Simulation summary

| Formula | Space group | System | Functional | Remark | Result |
|---|---|---|---|---|---|
| orthorhombic Mg5SSe4 | Immm, orthorhombic | (0 1 0) facet, 5.4 Å film | r2SCAN | - | surface energy 0.36 J/m² |
| BaCuAs | P213 | neutral O interstitial, 24-atom cell, from the pure elements | r2SCAN+D4 | doubtful: it includes the strain energy of another functional's geometry | formation energy -2.63 eV |
| monoclinic Ta2Ni5 | C2/c, monoclinic | neutral native Ta interstitial, 28-atom cell | r2SCAN | - | density of states within about 0.4 eV of the Fermi level 0.654 states/eV per atom |
| 6R-TaSe2 | - | Na-for-Ta substitution (site 1 of 2), 1 in 8 | SCAN+rVV10 | doubtful: it includes the strain energy of another functional's geometry | substitution energy 1.64 eV |